First-principles data

Formula & System & Method & Remark & Result \\
\hline
F on O's site in amorphous In-Ga oxide (In:Ga = 1:2) & mean over sites & HSE06 & a learned potential made the glass; not checked against measurements; some sites trap no further electrons; some of its traps are shallow in r2SCAN, and may ionise in a larger cell & (+1/-1) transition level below the conduction band -0.52 eV \\
single N-for-O substitution in an amorphous oxide with cation composition In:Ga:Zn = 1:2:1 & nearest neighbors of the original O atom: Ga (1.88 Å), Zn (2.03 Å), Zn (2.12 Å), In (2.32 Å) & DD-PBE0 & a learned potential made the glass; not checked against measurements, and a related check on crystals missed; a single hole may be bound too weakly; one site in one model & (+1/0) donor level below the conduction band 1.66 eV; (0/-1) acceptor level below the conduction band 2.07 eV; (+1/0) donor level above the valence band 2.14 eV; (0/-1) acceptor level above the valence band 1.73 eV \\
an O vacancy in amorphous In-Ga-Zn oxide (In:Ga:Zn = 2:1:3) & mean over sites & DD-PBE0 & a learned potential made the glass; not checked against measurements; leaves out sites that trap nothing, so probably too deep for the whole film; some of its traps are shallow in r2SCAN, and may ionise in a larger cell & (+2/0) transition level below the conduction band 0.07 eV; E$_{CBM}$ − ε(+2/0), with any energy-lowering hop made in each charge state -0.19 eV; +2/0 charge transition level below the conduction-band edge, without any site change between charge states 0.29 eV \\
single N-for-O substitution in an amorphous oxide with cation composition In:Ga:Zn = 4:2:3 & in place of an O atom that had three In nearest neighbors at 2.05, 2.10 and 2.11 Å & HISS & a learned potential made the glass; not checked against measurements, and a related check on crystals missed; one site in one model & (+1/-1) transition level below the conduction band 1.00 eV; (+1/-1) transition level above the valence band 2.32 eV \\